Within r2SCAN meta-GGA, La2RhCu3As4 [P-4m2] is found to have a mean atoms-in-molecules (AIM) basin volume for La of 21.3 Å3, a mean atoms-in-molecules (AIM) basin volume for Rh of 18.9 Å3, a mean atoms-in-molecules (AIM) basin volume for Cu of 13.4 Å3 and a mean atoms-in-molecules (AIM) basin volume for As of 20.7 Å3. Ba2SnP2 [P21/c] was studied in r2SCAN+rVV10, where its barycentre of the filled part of the P 3p band referenced to the valence band edge E$_v$ equals -1.69 eV. C5H5N9 [P-1] was studied in r2SCAN+rVV10, where its m$_h$* at 25° from [111] equals 4.8 mₑ, its hole effective mass m$_h$* at 28° from the b* axis equals 14 mₑ and its m$_h$* at 17° from [10$\bar{1}$] equals 25 mₑ. orthorhombic ScNi$_6$Al$_6$ [Immm, #71] was studied in r2SCAN meta-GGA, where its incompressibility equals 157 GPa. The 119Sn Mössbauer spectrum of tetragonal SrYSn$_6$ [P4/mmm, #123] was studied in r2SCAN meta-GGA, where its average isomer shift relative to CaSnO$_3$ or SnO$_2$ equals 2.54 mm/s. monoclinic Ti$_2$NiAs [P2$_1$/m, #11] was studied in r2SCAN meta-GGA, where its formation enthalpy equals -0.75 eV per atom. monoclinic BaMg$_{11}$Zn [C2/m, #12] was studied in r2SCAN meta-GGA, where its ρλ product along the least favorable axis equals 26.2 ×10⁻¹⁶ Ω m². Within r2SCAN+U shifted to the HSE06 gap, cubic Rb$_2$NaWF$_6$ [Fm$\bar{3}$m, #225] is found to have a zero-frequency electronic refractive index of 1.53, an ion-clamped dielectric constant of 2.33, a n(589 nm) of 1.54, an Abbe no. of 70, an energy at which direct absorption first reaches 1 per micrometre of 6.57 eV and a theoretical absorption threshold measured from the band-gap energy of 3.35 eV. Within r2SCAN meta-GGA, tetragonal Tm$_2$Pd$_2$Pb [P4/mbm, #127] is found to have a L* of 78, a CIELAB red-green coordinate a* of 0.00, a CIELAB b* (+ yellow, − blue) of 0.00 and a CIELAB chroma C* of 0.00. tetragonal Ba$_5$Bi$_3$Cl [I4/mcm, #140] was studied in r2SCAN+rVV10, where its shortest Ba–Cl bond length equals 2.97 angstrom and its shortest Ba–Bi bond length equals 3.41 angstrom. Within r2SCAN meta-GGA, TaCrPd6 [P4/mmm] is found to have a number of 5d electrons per tantalum atom in filled states of 3.6, a barycentre of the filled part of the Ta 5d band referenced to the Fermi energy of -3.46 eV, a number of 3d electrons per chromium atom in filled states of 4.8, a barycentre of the filled part of the Cr 3d band referenced to the Fermi energy of -1.42 eV, a number of 4d electrons per palladium atom in filled states of 9.3 and a barycentre of the filled part of the Pd 4d band referenced to the Fermi energy of -3.12 eV. Within r2SCAN meta-GGA, orthorhombic Ni$_5$Pd$_6$Cu [Immm, #71] is found to have a formation enthalpy of 0.02 eV per atom. cubic Cr$_3$RhN [Pm$\bar{3}$m, #221] was studied in r2SCAN meta-GGA, where its shortest Cr–N bond length equals 1.96 angstrom and its shortest Cr–Rh bond length equals 2.78 angstrom. cubic ScIrPdZn [F$\bar{4}$3m, #216] was studied in r2SCAN meta-GGA, where its ε″ (interband, 3 eV) equals 9.1 and its ε″ (interband, 5 eV) equals 12. tetragonal BaCa$_2$SbAs [P4mm, #99] was studied in r2SCAN+rVV10, where its electron DOS mass m$_{de}$ equals 0.62 mₑ, its 300 K effective density of conduction-band states N$_C$ equals 1.2e+19 cm⁻³, its energy distance from the lowest conduction band to the next equals 0.15 eV, its hole effective mass equals 1.6 mₑ, its m$_h$* (DOS) equals 2.4 mₑ and its valence-band effective DOS at 300 K equals 9.6e+19 cm⁻³. Within r2SCAN meta-GGA, U2Os3Si5 [C2/c] is found to have a ⟨q$_{Bader}$⟩(U) of 1.62 e, a ⟨q$_{Bader}$⟩(Os) of -1.61 e and a ⟨q$_{Bader}$⟩(Si) of 0.32 e. Within r2SCAN+rVV10, C3H5N2NaO4S [P21/c] is found to have a mean atoms-in-molecules (AIM) basin volume for Na of 8.3 Å3, a mean atoms-in-molecules (AIM) basin volume for C of 9.9 Å3, a mean atoms-in-molecules (AIM) basin volume for O of 18.0 Å3, a mean atoms-in-molecules (AIM) basin volume for N of 13.5 Å3, a mean atoms-in-molecules (AIM) basin volume for H of 3.4 Å3 and a mean atoms-in-molecules (AIM) basin volume for S of 4.9 Å3. Within r2SCAN meta-GGA, orthorhombic ordered Ta$_{0.5}$Nb$_{0.5}$Pt [Cmmm, #65] is found to have an absolute value of eQV_zz/h at the niobium nucleus of 8.93 MHz and a highest zero-field quadrupole resonance frequency of the Nb nuclei of 1.48 MHz. Ba3NdInS6 [R-3c] was studied in r2SCAN+rVV10 shifted to the HSE06 gap, where its RI at 589 nm (polarization ⊥ c) equals 2.42 and its refractive index at 589 nm for light polarized along c equals 2.54. orthorhombic La$_2$Zn$_5$Si [Cmcm, #63] was studied in r2SCAN meta-GGA, where its spectral reflectance R(λ) at 450 nm equals 56 %, its spectral reflectance R(λ) at 550 nm equals 55 %, its spectral reflectance R(λ) at 633 nm equals 55 % and its spectral reflectance R(λ) at 650 nm equals 55 %. Within r2SCAN+U, monoclinic NaNiTc$_2$O$_8$ [C2/m, #12] is found to have a volume of 14.3 Å3/atom. ThCr2Si2-type SrCo$_2$P$_2$ [I4/mmm, #139] was studied in r2SCAN meta-GGA, where its average interband ε₂ between 800 and 2500 nm equals 19. Ta2NiGa3 [P63/mmc] was studied in r2SCAN meta-GGA, where its absorption cross section per unit volume of a small sphere in water from 400 to 700 nm equals 12 μm²/μm³ and its absorption cross section per unit volume of a small sphere in water from 700 to 1350 nm equals 5.1 μm²/μm³. monoclinic RbNp$_2$S$_4$ [P2/m, #10] was studied in HSE06 hybrid DFT, where its theoretical E$_g$ equals 0.64 eV.